First-principles data

crystal, symmetry, functional, remark, result
ordered In0.25Ga0.5Al0.25As, P3m1, GGA-PBEsol, -, heat of formation -0.29 eV per atom
GaIn2N2As, P3m1, SCAN, doubtful: it includes the strain energy of another functional's geometry, heat of formation -0.12 eV per atom
CuBOSe, Cc, GGA-PBEsol, -, lattice parameter a 6.716 Å; unit-cell edge length b 8.501 Å; c 4.314 Å; ρ 5.521 g/cc; average nearest-neighbor distance ⟨dNN⟩ 1.824 Å; interaxial angle β in the conventional cell 124.2 deg
Pb5Sn3, P-43m, MS1, -, theoretical energy gap 0.00 eV